Computed values

DFT (r2SCAN) predicts that O2Sc2Te (P21/m) has a donor level depth E_C − E_D (hydrogenic model) of 43.7 meV, a hydrogenic donor radius of 8.3 Å and a static dielectric constant for point-charge screening of 20.0.
r²SCAN+rVV10 gives Ba3AlAs3 (barium aluminum arsenide) (Cmce) a donor level depth E_C − E_D (hydrogenic model) of 34.0 meV, a hydrogenic donor radius of 11.2 Å and a static dielectric constant for point-charge screening of 19.0.
r²SCAN+rVV10 gives BaPb2Se2Te (P-3m1) a donor level depth E_C − E_D (hydrogenic model) of 1.4 meV, a hydrogenic donor radius of 95.2 Å and a static dielectric constant for point-charge screening of 53.8.
r²SCAN+rVV10 gives Rb2CdCl4 (rubidium tetrachlorocadmate) (I4/mmm) a donor level depth E_C − E_D (hydrogenic model) of 192.12 meV, a hydrogenic donor radius of 5.5 Å and a static dielectric constant for point-charge screening of 8.6.